First-principles data

| Formula | Symmetry | Case | expt. | Method | Remark | Result |
|---|---|---|---|---|---|---|
| monoclinic Ga3AlPN3 | #6 | -0.8% axial strain in the [100] direction | - | PBEsol | without LO-TO splitting | highest-frequency Γ mode without LO–TO splitting 634 cm⁻¹ |
| monoclinic SrPb5Te6 | #12 | - | - | HSE06 | - | calculated bandgap energy 1.6 eV |
| tetragonal GaAlN2 | #129 | at p = 8 GPa | - | r²SCAN | - | lowest ω_opt(Γ) (< 0 if imaginary) 165.6 cm⁻¹; orientation-averaged phonon thermal conductivity at 300 K 28.18 W/m-K; κ_lat ⊥ c at 300 K 30.84 W/m-K; lattice thermal conductivity parallel to c (300 K) 22.85 W/m-K; average lattice thermal conductivity of the isotopically pure crystal at 300 K 28.41 W/m-K |
| Sr3AsBr3 | Pm-3m | - | - | PET-MAD-S 1.6 (machine-learned potential) | - | B0 31 GPa |
| trigonal Cs2LiInCl6 | #164 | +1.5% axial strain in the [1-100] direction | - | r²SCAN | - | calculated minimum direct energy gap 4.230 eV |
| tetragonal KNiF2Cl2 | #123 | - | - | r²SCAN | - | V/N 18 Å^3/atom |
| tetragonal CoZn3 | #139 | constrained to the CoPt3 lattice | - | PBEsol+DMFT | - | long-time d-shell moment in the paramagnet (maximum over sites) 0.585 Bohr magnetons; largest equal-time local magnetic moment of any d shell 1.413 Bohr magnetons; quasiparticle mass enhancement 1.797 |
| Y2ScCu2AgO6 | C2 | - | - | LDA | - | calculated bandgap energy 2.4 eV |
| rhombohedral MgZnSe2 | #160 | at p = 3 GPa | - | r²SCAN | - | lattice parameter a 4.033 Å; lattice parameter c 19.84 Å; crystal density 4.414 g cm⁻³; average nearest-neighbour interatomic distance 2.447 Å; minimum first-shell coordination distance d_min of Se 2.422 Å; longest Se–X distance (X = first-shell neighbor) 2.531 Å |
| tetragonal Na2AgPO4 | #121 | - | - | AM05 | - | CBM effective mass 0.47 mₑ |
| rhombohedral Al5NP3As | #160 | - | - | MACE-MPA-0 (machine-learned potential) | - | Voigt–Reuss–Hill shear modulus 32.65 GPa; Hill-averaged Young's modulus 88.05 GPa; elastic tensor component C11 131.5 GPa; elastic tensor component C12 79.92 GPa; elastic tensor component C13 65.51 GPa; elastic tensor component C33 193.6 GPa |
| trigonal Ni2Ga2Pb | #164 | - | - | r²SCAN | - | density of electronic states g(E) within roughly 0.2 eV on either side of the Fermi level 0.260 states/eV per atom |
| cubic Sr2RuH6 | #225 | biaxially strained by +3% in the (001) plane, cell otherwise fixed | - | LDA | - | calculated bandgap energy 2.1 eV |
| tetragonal WMoRu2 | #139 | - | - | vdW-DF-cx | - | V/N 15 Å^3/atom |
| CuAu-I-type platinum manganese | - | - | - | r²SCAN | - | total magnetic moment per atom 0.0 μ_B/atom |
| monoclinic Ta2PdAuAl2 | #12 | - | - | EAM (force field) | doubtful: it relaxed to a cell whose proportions differ from the given one's by over 8% | Voigt–Reuss–Hill shear modulus 37.93 GPa; Hill-averaged Young's modulus 105.0 GPa; polycrystalline Poisson's ratio ν (Hill average) 0.384; longitudinal wave speed cL in a polycrystal 4.174 km/s; aggregate shear-wave velocity VS 1.813 km/s; Debye temperature (elastic) 235.9 K |
| hexagonal strontium oxide | #194 | constrained to the BaO lattice | unstrained SrO (rock-salt, Fm-3m): refractive index = 1.856 (at 656 nm) | HSE06+BSE | - | BSE refractive index at 589 nm 2.082 |
| CsLiH4N2 | Pm | - | - | PBEsol | - | V/N 13 Å^3/atom |
| monoclinic BiSb3Se4Te2 | #6 | - | - | HSE06+D3(BJ) | - | calculated minimum direct energy gap 0.666 eV; hole eff. mass (directional harmonic avg.) 0.142 mₑ |
| hexagonal RbTlS2 | #187 | - | - | PBEsol | - | hole eff. mass (directional harmonic avg.) 1.378 mₑ; Voigt–Reuss–Hill shear modulus 8.31 GPa; Hill-averaged Young's modulus 21.98 GPa; elastic tensor component C11 41.13 GPa; elastic tensor component C12 31.82 GPa |
| orthorhombic SrPb3Se4 | #65 | - | - | HSE06 | - | calculated bandgap energy 1.2 eV |
| RbKCaSnO4 | P2/m | - | - | PBEsol | - | CBM effective mass 0.32 mₑ |
| tetragonal Y2Ag | #140 | - | - | PET-OMat-S (machine-learned potential) | without LO-TO splitting | highest-frequency Γ mode without LO–TO splitting 136 cm⁻¹ |
| orthorhombic CdZn3SeTe3 | #38 | - | - | HSE06 | - | formation enthalpy -0.7 eV/atom |
| triclinic MgIn2SeS3 | #1 | +2.4% axial strain in the [100] direction | - | r²SCAN | without LO-TO splitting | highest-frequency Γ mode without LO–TO splitting 341 cm⁻¹ |
| orthorhombic Cu2HgGeS2Te2 | #42 | - | - | PBEsol | - | density of electronic states g(E) within roughly 0.2 eV on either side of the Fermi level 0.117 states/eV per atom |
| monoclinic Sr4TiSnO8 | #12 | - | - | MACE-MPA-0 (machine-learned potential) | - | B0 116 GPa |
| orthorhombic YGe3 | #63 | +1% axial strain in the [010] direction | - | HSE06 | - | calculated bandgap energy 0.0 eV |
| monoclinic Al3GaO6 | #7 | - | - | PBEsol | - | maximum zone-centre vibrational frequency of the computational cell 767.0 cm⁻¹; mixing energy relative to Ga2O3 and Al2O3 in the Pbcn structure 2.516 meV per atom |
| tetragonal Ti3Pd5 | #123 | biaxially strained by +3% in the (001) plane, cell otherwise fixed | - | MEAM (force field) | - | ΔE vs. the undeformed cell 26.72 meV per atom; average in-plane stress (tensile positive) 8.701 GPa |
| tetragonal Au6TaNbS8 | #115 | - | - | r²SCAN | doubtful | mean electronic dielectric constant ε∞ 6.707; directionally averaged long-wavelength refractive index 2.590 |
| TaWRu3Co3 | P4mm | - | - | HSE06 | - | V/N 13 Å^3/atom |